DFT results

## InGaPAs in Pmm2
HSE03 results
calculated band gap: 0.70 eV